First-principles data

Calculations on Bi(As) (next to 4 Ga) in tetragonal Ga4BAs5 (I-4) (on 1 of 15 sublattice sites) with GGA-PBEsol yield a substitution energy of 1.24 eV.
With MACE-MPA-0 (machine-learned potential), we obtain for Sb(Si) in cubic CsKSiH6 (F-43m) (on 1 of 8 sublattice sites) a substitution energy of 2.64 eV.
With TM, we obtain for Ca(K) in cubic K2HfTaO6 (Fm-3m) (on 1 of 8 sublattice sites) (remark: doubtful: it includes the strain energy of another functional's geometry) a substitution energy of -4.01 eV.
Calculations on Si(Ga) (site 5 of 7) in trigonal ordered Ga0.875Al0.125Te0.5Se0.5 (P3m1) (on 1 of 21 sublattice sites) with rVV10 yield a substitution energy of 1.27 eV.
With r2SCAN+rVV10, we obtain for Fe(Ge) in hexagonal Bi2Ge3O9 (P63/m) (on 1 of 6 sublattice sites) a substitution energy of 2.27 eV.
Calculations on Mg(Zn) in monoclinic Cu2ZnAl2 (P2/c) (on 1 of 6 sublattice sites) with SOGGA (remark: doubtful: it includes the strain energy of another functional's geometry) yield a substitution energy of 0.22 eV.
With r2SCAN+rVV10, we obtain for Co substituting for Zn in ilmenite-type ZnSiO3 (R-3) (1 in 8) a substitution energy of 1.09 eV.
Calculations on Sn(Zn) in stannite Cu2ZnGeSe4 (I-42m) (on 1 of 4 sublattice sites) with GGA-PBEsol yield a substitution energy of 1.49 eV.
Calculations on Br(Se) (next to 3 Ca and 3 La) in trigonal Ca2LaSe3 (P-3m1) (on 1 of 12 sublattice sites) with PET-OMAD-S (machine-learned potential) yield a substitution energy of 0.93 eV.
With HSE, we obtain for Sc substituting for La in La2NiGa8 (Cmmm) (1 in 6) a substitution energy of 0.23 eV.
Calculations on Hf(Y) in thortveitite-type Y2Si2O7 (on 1 of 6 sublattice sites) with HSE (remark: doubtful: it includes the strain energy of another functional's geometry) yield a substitution energy of 2.89 eV.
Calculations on S(P) in rhombohedral SrGe2P2 (R-3m) (on 1 of 14 sublattice sites) with rVV10 yield a substitution energy of -0.58 eV.